When an O atom (neighbours Zn at 1.95 Å (which has 5 O), Zn at 2.00 Å (4 O), In at 2.05 Å (6 O); 3.69 Å from the defect) at an O vacancy holding one H (charge -1; as H on metal; the missing O was bonded to 1 In and 2 Zn; nearest metals Zn at 1.9 Å, In at 2.2 Å, Zn at 2.4 Å, Ga at 3.0 Å and Zn at 3.5 Å) in amorphous InGaZnO4 (a-InGaZnO4) is calculated with LAK ΔSCF on r2SCAN geometries (remark: not checked against measurements; a learned potential made the glass; metals trap two of the electrons, and in HSE06 such forms are almost never as stable as charge +1; without the cell's charged background, about 0.2 eV higher per unit of positive charge), the core-level O 1s binding-energy shift (relative to its element's mean in the defect-free film) is -1.11 eV.